compound & space group & system & functional & density of states within about 0.2 eV of the Fermi level [states/eV per atom] \\
\hline
PtSbAs & No. 14 & (010)-oriented surface, 9.4 Å thick & DFT-r2SCAN & 0.424 \\